{"formula": "ordered Ga0.5Al0.5N", "sg": "R3m", "case": "uniaxial strain ∥ [11-20]: -1.5%", "xc": "GGA-PBEsol", "a-axis lattice constant [Å]": 3.139, "cell length c [Å]": 15.39, "density [g/cm^3]": 4.778, "average nearest-neighbor distance ⟨d_NN⟩ [Å]": 1.900, "minimum first-shell distance around Ga [Å]": 1.928, "longest Ga–X distance (X = first-shell neighbor) [Å]": 1.955}
{"formula": "MgSnCd2O4", "sg": "P4mm", "xc": "LDA+U", "remark": "doubtful: the gap is so narrow that the bands may be inverted", "average electron effective mass [m_0]": 0.19}